DFT results

pristine RuAl(110), Br atom (in Br3Ti; bonded to Ti, and to Ru of the surface; one of 3 alike) of reacted TiBr4 (split into Br3Ti (on Al and Ru) and Br (on Ru)), adsorbed at an areal density of 1.00/nm²; r2SCAN ΔSCF on r2SCAN+rVV10 geometries (remark: not checked against measurements; other products may be lower); ΔE_B(Br 3d5/2) relative to Ti-bonded Br in TiBr4 gas with the surface's pre-adsorption work function added -2.20 eV; Br 3d5/2 binding-energy shift excluding final-state relaxation, relative to Br bound to Ti in gaseous TiBr4 and aligned to the vacuum level by adding the adsorbate-free work function -0.02 eV; Br 3d5/2 final-state shift (screening part only) vs. Ti-bonded Br in TiBr4(g), after adding the adsorbate-free surface work function -2.18 eV
pair of neutral P and Cd atoms in vacuum, vs. E_cm, classical scattering on the repulsive part of V(r), lowest state found; scalar-relativistic MP2 (remark: not checked against measurements; less sure, as one determinant describes the pair poorly); σ_MT(E = 1000 eV) 1.23 Å²; σ_MT(E = 3000 eV) 0.592 Å²